According to r2SCAN+U+rVV10, monoclinic KCoScBr6 in C2 has a minimum cobalt–bromine bond distance d_min of 2.60 Å, a minimum scandium–bromine bond distance d_min of 2.65 Å and a minimum potassium–bromine bond distance d_min of 3.21 Å.